GaS, 2D slab | r2SCAN | lowest optical phonon at the zone centre (negative if imaginary): 72.88 cm⁻¹